## La2CoInBi in No. 123
r2SCAN+rVV10 results
unscreened Drude plasma energy: 3.59 eV
smallest principal Drude plasma energy ħω_p: 3.22 eV
position of the lowest plasmon resonance: 12.60 eV
fraction of incident sunlight absorbed by an opaque specimen: 48 %
T_lum (film thickness 10 nm): 22 %
width of the hyperbolic region: 0.00 eV

## Zr3Zn in Pm-3n
r²SCAN results
unscreened Drude plasma energy: 3.66 eV
position of the lowest plasmon resonance: 16.17 eV
localized surface plasmon resonance quality factor −ε1/ε2 at 633 nm: 0.46
fraction of incident sunlight absorbed by an opaque specimen: 32 %
T_lum (film thickness 10 nm): 20 %
average interband ε₂ between 800 and 2500 nm: 66

## Hf2TaSn in No. 123
r²SCAN results
unscreened Drude plasma energy: 3.93 eV
position of the lowest plasmon resonance: 18.36 eV
fraction of incident sunlight absorbed by an opaque specimen: 47 %
T_lum (film thickness 10 nm): 26 %
width of the hyperbolic region: 0.00 eV
average interband ε₂ between 800 and 2500 nm: 29

## CaIrZn3 in No. 63
r²SCAN results
unscreened Drude plasma energy: 3.86 eV
smallest principal Drude plasma energy ħω_p: 3.73 eV
position of the lowest plasmon resonance: 12.72 eV
localized surface plasmon resonance quality factor −ε1/ε2 at 633 nm: 0.36
fraction of incident sunlight absorbed by an opaque specimen: 38 %
T_lum (film thickness 10 nm): 33 %

## Nb3W2Mo in No. 74
r²SCAN results
unscreened Drude plasma energy: 7.76 eV
smallest principal Drude plasma energy ħω_p: 7.32 eV
position of the lowest plasmon resonance: 12.10 eV
localized surface plasmon resonance quality factor −ε1/ε2 at 633 nm: 0.22
fraction of incident sunlight absorbed by an opaque specimen: 33 %
T_lum (film thickness 10 nm): 21 %

## CaRuSi2 in No. 11
r²SCAN results
unscreened Drude plasma energy: 3.84 eV
smallest principal Drude plasma energy ħω_p: 2.91 eV
position of the lowest plasmon resonance: 17.04 eV
fraction of incident sunlight absorbed by an opaque specimen: 52 %
T_lum (film thickness 10 nm): 35 %
width of the hyperbolic region: 0.00 eV

## La2AuGe3 in No. 69
r²SCAN results
unscreened Drude plasma energy: 2.79 eV
smallest principal Drude plasma energy ħω_p: 2.31 eV
position of the lowest plasmon resonance: 13.34 eV
fraction of incident sunlight absorbed by an opaque specimen: 48 %
T_lum (film thickness 10 nm): 29 %
width of the hyperbolic region: 0.00 eV

## Y8SiAs3Te4 in No. 166
r2SCAN+rVV10 results
unscreened Drude plasma energy: 3.84 eV
smallest principal Drude plasma energy ħω_p: 3.15 eV
position of the lowest plasmon resonance: 1.23 eV
transparency window width above the plasmon energy: 0.00 eV
fraction of incident sunlight absorbed by an opaque specimen: 63 %
T_lum (film thickness 10 nm): 51 %

## PtCu2AuZn4 in No. 25
r²SCAN results
unscreened Drude plasma energy: 7.64 eV
smallest principal Drude plasma energy ħω_p: 6.48 eV
position of the lowest plasmon resonance: 11.93 eV
localized surface plasmon resonance quality factor −ε1/ε2 at 633 nm: 1.9
fraction of incident sunlight absorbed by an opaque specimen: 22 %
T_lum (film thickness 10 nm): 40 %

## Mn2CoInC in No. 123
r²SCAN results
unscreened Drude plasma energy: 3.67 eV
smallest principal Drude plasma energy ħω_p: 3.40 eV
position of the lowest plasmon resonance: 15.05 eV
fraction of incident sunlight absorbed by an opaque specimen: 49 %
T_lum (film thickness 10 nm): 38 %
width of the hyperbolic region: 0.00 eV

## Mg2AuZn in Fm-3m
r²SCAN results
unscreened Drude plasma energy: 8.72 eV
position of the lowest plasmon resonance: 11.42 eV
localized surface plasmon resonance quality factor −ε1/ε2 at 633 nm: 2.6
fraction of incident sunlight absorbed by an opaque specimen: 14 %
T_lum (film thickness 10 nm): 22 %
average interband ε₂ between 800 and 2500 nm: 34

## Ti7MoN8 in No. 225
r²SCAN results
unscreened Drude plasma energy: 5.16 eV
position of the lowest plasmon resonance: 2.90 eV
transparency window width above the plasmon energy: 0.00 eV
localized surface plasmon resonance quality factor −ε1/ε2 at 633 nm: 2.7
fraction of incident sunlight absorbed by an opaque specimen: 23 %
T_lum (film thickness 10 nm): 56 %